| Crystal | Symmetry | Case | Functional | Remark | E_f [eV] |
|---|---|---|---|---|---|
| Ti3MoRuCo | P4mm | neutral cobalt-on-ruthenium antisite (Co_Ru), 24-atom supercell, elemental reference states | hybrid DFT (HSE06) | doubtful: it includes the strain energy of another functional's geometry | 1.67 |
| La4SbP2Se | P2/m | neutral oxygen interstitial defect (O_i), 32-atom supercell, elemental reference states | SevenNet-0 (machine-learned potential) | - | -3.15 |
| Cd3ZnSe2Te2 | Pmm2 | neutral native tellurium interstitial (Te_i), 32-atom supercell, elemental reference states | hybrid DFT (HSE06) | - | 1.69 |
| Pt9Sn2Bi | P4/mmm | neutral Sn vacancy, 24-atom cell, from the pure elements | hybrid DFT (HSE06) | doubtful: it includes the strain energy of another functional's geometry | 2.68 |